First-principles data

r²SCAN-D4/SMD//B3LYP-D4 gives the breaking of the Si–O bond by an aqueous HF2⁻ ion in a Si(OH)3-OSi(NH2)3 cluster representing silicon oxynitride (microsolvated by 3 extra waters, 1 mol/L etchant, associative route) (remark: this method missed its lab check) a free energy of the pre-reaction complex with respect to the isolated reactants at 25 °C of -22.9 kJ/mol, a Gibbs free energy of the first transition state (Si-F bond formation) relative to the separated reactants at 25 °C of 23.9 kJ/mol, a free energy of the adduct intermediate relative to the isolated reactants at 25 °C of 5.9 kJ/mol, a ΔG of TS2 vs. separated reactants (Si–O cleavage, 25 °C) of 21.1 kJ/mol and a relative free energy of the product complex (PC) at 25 °C, with the sum of the isolated reactants set to zero of -8.0 kJ/mol.

DLPNO-CCSD(T)/CBS//B3LYP-D4 plus ωB97M-V/SMD solvation predicts that the aqueous oxidation of the Si-H bond of Si(SiH3)2(OH)-H (a cluster model of silicon) by H2O2 with F⁻ (3 extra waters included explicitly, relative to the preassociated etchant at 1 M, multistep oxidation path) (remark: this method missed its lab check) has a free energy of the pre-reaction complex with respect to the isolated reactants at 25 °C of 15.3 kJ/mol, a free energy of the adduct intermediate relative to the isolated reactants at 25 °C of 48.0 kJ/mol, a ΔG(TS2) vs. separated reactants (O–H formation, Si–H and O–O scission, H transfer, 25 °C) of 87.3 kJ/mol and a relative free energy of the product complex (PC) at 25 °C, with the sum of the isolated reactants set to zero of -429.9 kJ/mol.

ωB97M-V/C-PCM//B3LYP-D4 predicts that the aqueous cleavage of the Ga-N bond of Ga(NH2)2(NH3)-NHGa(NH2)2(NH3) (a cluster model of GaN) by HF (3 further explicit waters, etchant at 1 mol/L, a path on which the metal first binds the new group) (remark: this method missed its lab check; includes the metal's uptake of water; the metal may hold too few waters; forms with a further bridge, which can be much lower, were left out) has a free energy of the pre-reaction complex with respect to the isolated reactants at 25 °C of -149.6 kJ/mol, a Gibbs free energy of the first transition state (Ga-F bond formation) relative to the separated reactants at 25 °C of -96.9 kJ/mol, a free energy at 25 °C of the intermediate with the bond unbroken and a new non-aqua ligand on the metal centre, relative to the isolated reactants of -123.2 kJ/mol, a ΔG of TS2 vs. separated reactants (Ga–N cleavage, 25 °C) of -84.0 kJ/mol and a relative free energy of the product complex (PC) at 25 °C, with the sum of the isolated reactants set to zero of -135.3 kJ/mol.

PBE0-D3(BJ)/SMD//B3LYP-D4 gives aqueous hydrolysis, with H3PO4 assisting, of the Si-O bond joining Si(C2H5)(CH3)2 and OSiH3 in a silylated-oxide or low-k-film cluster model (explicit solvation by 3 extra waters, 1 molar etchant, direct channel, not via an adduct) (remark: this method missed its lab check) a free energy of the pre-reaction complex with respect to the isolated reactants at 25 °C of 10.3 kJ/mol, a free energy of activation (ΔG‡) measured from the separate reactants for replacing one Si-O bond by a new Si-O bond with 2 hydrogen transfers at 25 °C of 102.2 kJ/mol and a relative free energy of the product complex (PC) at 25 °C, with the sum of the isolated reactants set to zero of 22.7 kJ/mol.

PBE0-D3(BJ)/SMD//B3LYP-D4 predicts that the aqueous cleavage of the Si-N bond of Si(OSi(OH)3)(OH)2-NHSiH3 (a cluster model of nitride with silica on it) by HF (microsolvated by 3 extra waters, 1 mol/L etchant, associative route) (remark: this method missed its lab check) has a free energy of the pre-reaction complex with respect to the isolated reactants at 25 °C of 10.8 kJ/mol.

ωB97M-V/SMD//B3LYP-D4 gives the aqueous cleavage of the Ge-O bond of Ge(OH)3-OGe(OH)3 (a cluster model of GeO2) by water (1 further explicit water, in pure water, associative path) (remark: this method missed its lab check) a free energy of the pre-reaction complex with respect to the isolated reactants at 25 °C of 10.6 kJ/mol, a free energy of the adduct intermediate relative to the isolated reactants at 25 °C of 29.9 kJ/mol, a G_rel of the second TS (Ge–O bond rupture with 2 H transfers, 25 °C, isolated reactants = 0) of 71.4 kJ/mol and a relative free energy of the product complex (PC) at 25 °C, with the sum of the isolated reactants set to zero of 18.5 kJ/mol.

LC-ωPBE-D3(BJ)/SMD//B3LYP-D4 predicts that F⁻-induced Si–Si bond scission in the silicon model cluster Si(SiH3)F2–SiH3 in water (microsolvated by 2 extra waters, 1 mol/L etchant, associative route) (remark: this method missed its lab check) has a free energy of the pre-reaction complex with respect to the isolated reactants at 25 °C of 22.4 kJ/mol, a Gibbs free energy of the first transition state (Si-F bond formation) relative to the separated reactants at 25 °C of 30.1 kJ/mol, a free energy of intermediate 1 (adduct) at 25 °C with respect to the separated reactants of -19.8 kJ/mol, a Gibbs energy of the second transition state relative to the separated reactants (Si-O forms and Si-Si breaks, 25 °C) of 57.7 kJ/mol, a Gibbs free energy change at 25 °C from the separated reactants to the second intermediate, with the bond broken and a new group bonded to the central atom of 50.0 kJ/mol and a free energy of the third transition state (2 hydrogen transfers) relative to the isolated reactants at 25 °C of 44.5 kJ/mol.

PBE0-D3(BJ)/SMD//B3LYP-D4 predicts that the aqueous cleavage of the Si-N bond of Si(NH2)3-NH2 (a cluster model of silicon nitride) by F⁻ (1 further explicit water, etchant at 1 mol/L, associative path) (remark: this method missed its lab check; with so few waters the separated reactants lie too high, so the etchant seems too reactive) has a free energy of the pre-reaction complex with respect to the isolated reactants at 25 °C of 16.5 kJ/mol, a Gibbs free energy of the first transition state (Si-F bond formation) relative to the separated reactants at 25 °C of 54.8 kJ/mol, a free energy of intermediate 1 (adduct) at 25 °C with respect to the separated reactants of 30.9 kJ/mol, a Gibbs free energy of the second transition state (H transfer) relative to the separated reactants at 25 °C of 29.4 kJ/mol, a ΔG(IM2) relative to isolated reactants (adduct, T = 25 °C) of 31.0 kJ/mol and a ΔG(TS3, Si–N cleavage) vs. separated reactants at 25 °C of 64.4 kJ/mol.